Computed values

We ran DFT (LDA) on Ag5Cu2Al5 [P3m1] and found that its density of states within about 0.4 eV of the Fermi level is 0.355 states/eV per atom.